YInB2N4 (R3m); DFT-PBEsol; density 5.258 g/cm³; mean distance to the nearest neighbour 1.911 Å; lattice constant a 2.824 Å; lattice constant c 38.61 Å; mean distance from the B site to its 6 nearest neighbours 2.202 Å
GaNi2Ru (Fm-3m); DFT-PBE; density 9.517 g/cm³; mean distance to the nearest neighbour 2.537 Å; lattice constant a 5.859 Å; mean distance from the Ga site to its 8 nearest neighbours 2.537 Å
AuGaCl4 (C2/m); PBE+D3(BJ); density 4.823 g/cm³; mean distance to the nearest neighbour 2.440 Å; lattice constant a 11.66 Å; lattice constant b 3.555 Å; lattice constant c 6.959 Å; mean distance from the Au site to its 6 nearest neighbours 2.774 Å
cubic HfO2 (Fm-3m); DFT-PBE; density 10.64 g/cm³; mean distance to the nearest neighbour 2.202 Å; lattice constant a 5.084 Å; mean distance from the Hf site to its 8 nearest neighbours 2.202 Å [expt.: density 10.3 g/cm³ (fluorite, high-temperature phase), a = 5.125 Å (cubic)]
ZnCdSi2O6 (R3); DFT-r2SCAN; density 5.587 g/cm³; mean distance to the nearest neighbour 1.837 Å; lattice constant a 4.831 Å; lattice constant c 14.56 Å; mean distance from the Si site to its 6 nearest neighbours 1.801 Å
CuAsN2 (I-42d); DFT (LDA); density 6.393 g/cm³; mean distance to the nearest neighbour 1.874 Å; lattice constant a 4.513 Å; lattice constant c 8.495 Å; mean distance from the As site to its 4 nearest neighbours 1.826 Å
HgLa2GeO6 (P4/mmm); DFT-PBEsol; density 7.925 g/cm³; mean distance to the nearest neighbour 2.123 Å; lattice constant a 4.080 Å; lattice constant c 8.146 Å; mean distance from the Hg site to its 6 nearest neighbours 2.130 Å
KCsTeCl6 (F-43m), -1% uniaxial deformation along [110]; DFT-PBE; density 2.901 g/cm³; mean distance to the nearest neighbour 2.814 Å; shortest distance from Cl to its first shell of neighbours 2.560 Å; longest distance from Cl to its first shell of neighbours 2.563 Å; mean transverse strain 0.277 %
Cd4SSe2Te (P3m1), P3m1 ordering, 10% unlike pairs; DFT-PBEsol; density 5.537 g/cm³; mean distance to the nearest neighbour 2.628 Å; lattice constant a 4.330 Å; lattice constant c 28.34 Å
CdPbTe2 (P3m1); DFT-PBEsol; density 6.095 g/cm³; mean distance to the nearest neighbour 2.871 Å; lattice constant a 4.565 Å; lattice constant c 8.677 Å; mean distance from the Te site to its first shell of neighbours 2.909 Å
ordered InSe0.5S0.5 (P3m1), P3m1 ordering, 17% unlike pairs; PBE+D3(BJ); density 5.100 g/cm³; mean distance to the nearest neighbour 2.598 Å; lattice constant a 3.959 Å; lattice constant c 32.69 Å
Pt2Al3 (P-3m1); DFT-PBE; density 9.611 g/cm³; mean distance to the nearest neighbour 2.528 Å; lattice constant a 4.241 Å; lattice constant c 5.226 Å; mean distance from the Pt site to its 11 nearest neighbours 2.722 Å [expt.: a = 4.209 Å (hexagonal); Pt2Al3 (phase not stated): density 9.862 g/cm³ (phase stable below 1794 K, X-ray)]